Computed values

the gas-phase ion-pair formation e⁻ + Ge(NHMe)(NEtMe) → Ge(NEtMe)⁻ + NHMe⁺ (rearranged) + e⁻ | PBE0-D3(BJ)//ωB97X-D3(BJ) (remark: not checked against measurements; a ground state's spin is unsure) | 0 K thermochemical threshold energy: 8.87 eV
gas-phase dissociative ionization e⁻ + MgCp(SMe) → Mg(SMe) + Cp⁺ + 2 e⁻ | PBE0-D3(BJ)//ωB97X-D3(BJ) (remark: not checked against measurements) | 0 K thermochemical threshold energy: 11.67 eV
gas-phase dissociative ionization e⁻ + PCl2(SMe) → PCl2 + SMe⁺ + 2 e⁻ | ωB97M-V//ωB97X-D3(BJ) (remark: not checked against measurements) | 0 K thermochemical threshold energy: 11.87 eV
gas-phase electron-impact dissociative ionization FeCl$_2$(CO)$_2$ + e⁻ → Cl⁺ + FeCl(CO)$_2$ + 2e⁻ | B2GP-PLYP-D3(BJ)//ωB97X-D3(BJ) (remark: not checked against measurements; a ground state's spin is unsure; spin-contaminated) | 0 K thermochemical threshold energy: 16.28 eV
gas-phase dissociative electron attachment e⁻ + Sn(nBu)Cl3 → Sn(nBu)Cl2⁻ + Cl | B2GP-PLYP-D3(BJ)//ωB97X-D3(BJ) (remark: not checked against measurements) | 0 K thermochemical threshold energy: 0.64 eV
electron-impact cracking of TiF$_2$(OH) gas to TiF$_2$⁺ + OH + 2e⁻ | B2GP-PLYP-D3(BJ)//ωB97X-D3(BJ) (remark: not checked against measurements) | 0 K thermochemical threshold energy: 13.07 eV
gas-phase ion-pair formation e⁻ + GeH3(OMe) → GeH2(OMe)⁺ + H⁻ + e⁻ | PBE0-D3(BJ)//ωB97X-D3(BJ) (remark: not checked against measurements) | 0 K thermochemical threshold energy: 10.11 eV
the gas-phase dissociative ionization e⁻ + Sb(SiMe3) → Sb + SiMe3⁺ + 2 e⁻ | B2GP-PLYP-D3(BJ)//ωB97X-D3(BJ) (remark: not checked against measurements) | 0 K thermochemical threshold energy: 8.49 eV